Computed values

With BEEF-vdW, we obtain for Sc3Co6CdIn2 in C2/m a D(E) averaged from about 0.4 eV below to about 0.4 eV above EF of 0.924 states/eV per atom. With SG4, we obtain for TlRu2Sc3 in P4/mmm, #123 a D(E) averaged from about 0.4 eV below to about 0.4 eV above EF of 0.461 states/eV per atom. With PBEsol+SOC, we obtain for NiPt4 in C2/m, #12 a D(E) averaged from about 0.4 eV below to about 0.4 eV above EF of 1.437 states/eV per atom, a largest single-site spin moment (m_max) of 0.663 Bohr magnetons and a largest magnitude of the atomic orbital moment μL of 0.054 Bohr magnetons. Calculations on Zr4Nb4Al3Ga in Amm2 with r2SCAN yield a D(E) averaged from about 0.4 eV below to about 0.4 eV above EF of 0.774 states/eV per atom and a frequency of the highest optical mode at Γ in the computed cell of 333.5 cm⁻¹. Calculations on SbTe5 in P2/m, #10 with WC yield a D(E) averaged from about 0.4 eV below to about 0.4 eV above EF of 0.455 states/eV per atom. Calculations on WTi3Zr2C6 in P4/mmm, #123 with r2SCAN+SOC yield a D(E) averaged from about 0.4 eV below to about 0.4 eV above EF of 0.281 states/eV per atom. With LDA, we obtain for Mg5CaGe2O2 in Imm2, #44 a D(E) averaged from about 0.4 eV below to about 0.4 eV above EF of 0.127 states/eV per atom and a ΔE_mix vs. Imma Ca3GeO and Imma Mg3GeO of 12.53 meV per atom. Calculations on NiAlIn in F-43m with MS1 (remark: doubtful) yield a D(E) averaged from about 0.4 eV below to about 0.4 eV above EF of 0.389 states/eV per atom. With r2SCAN+rVV10, we obtain for Ga2CuRh4Cr in P4/mmm, #123 a D(E) averaged from about 0.4 eV below to about 0.4 eV above EF of 0.491 states/eV per atom and a largest single-site spin moment (m_max) of 2.675 Bohr magnetons. Calculations on AlCo2Cr in I4/mmm, #139 with r2SCAN+rVV10 yield a D(E) averaged from about 0.4 eV below to about 0.4 eV above EF of 0.756 states/eV per atom, a spin polarisation of the electronic states near the Fermi level of 76.78 % and a largest single-site spin moment (m_max) of 1.561 Bohr magnetons. Calculations on LuY3B4 in Cm, #8 with HSE06 yield a D(E) averaged from about 0.4 eV below to about 0.4 eV above EF of 0.488 states/eV per atom, a frequency of the highest optical mode at Γ in the computed cell of 916.1 cm⁻¹ and a ΔE_mix vs. Cmcm YB and Cmcm LuB of 1.486 meV per atom. With HSE06, we obtain for AgCuLu4La2 in I4mm, #107 a D(E) averaged from about 0.4 eV below to about 0.4 eV above EF of 1.053 states/eV per atom, a Voigt–Reuss–Hill shear modulus of 21.60 GPa, a Hill Young's modulus EH of 55.92 GPa, a frequency of the highest optical mode at Γ in the computed cell of 117.1 cm⁻¹, a νH of 0.294 and a longitudinal sound velocity vl (polycrystalline) of 2.982 km s⁻¹.